Calculated properties

r2SCAN run on Hf₈C₄N (R3̄m), temperature: 1400, phases: crystal finished: AIMD crystal volume at 1400 K = 15.46 Å³ per atom